Formula; Space group; System; Functional; Remark; Sharvin conductance per unit width with E_F shifted by -0.2 eV [G₀/nm]; Sharvin conductance per unit width with E_F shifted by -0.1 eV [G₀/nm]; Sharvin conductance per unit width with E_F shifted by +0.1 eV [G₀/nm]; Sharvin conductance per unit width with E_F shifted by +0.2 eV [G₀/nm]
Pd2Al3; P-3m1; free-standing 0.21 nm thick (11-20) film, 1 atomic layer, 300 K, current along [1-100]; r2SCAN meta-GGA; not checked against measurements; 2.50; 2.67; 2.98; 2.87
niobium disilicide; No. 180; isolated 2.2 nm thick (0001) slab, 10-layer slab at 300 K, current in the [10-10] direction; r2SCAN meta-GGA; not checked against measurements; 10.5; 10.6; 9.22; 8.98